DFT results

- ilmenite-type ZnTiO3 in R-3, rhombohedral, valence-band holes: PBEsol on HSE06 bands (remark: Along at least one direction, the mobility isn't converged; The power factor isn't converged with the carriers' mesh of wavevectors) conductivity mass at 300 K (a) 1.7 m_e, conductivity mass at 300 K (c) 1.6 m_e
- LiNbO2 in P63/mmc, holes: PBEsol on HSE06 bands conductivity mass at 300 K (a) 0.52 m_e, conductivity mass at 300 K (c) 1.9 m_e
- beta-Si3N4 in P63/m, electrons: PBEsol on HSE06 bands conductivity mass at 300 K (a) 1.4 m_e, conductivity mass at 300 K (c) 0.21 m_e